Calculated properties

* Q³ α-cristobalite SiO2(101) surface (4.9 SiOH nm⁻²), band of the bend of OH bonded to Hf (mixed with the motion of the slab's own bonds; torsion of OH bonded to Si; one mode per cell) at the reacting site before the step Hf-O-H* + ZnEt2 → Hf-O-ZnEt* + C2H6 (earlier: HfCl4 binds at O-H and loses Cl as HCl, then H2O replaces the grafted group's Cl with OH, releasing HCl (three times)), A_cell = 1.6 nm²: PBEsol (remark: such values missed their lab check in r2SCAN+rVV10; less sure, as it couples to atoms that were held) harmonic frequency ω 645 cm^-1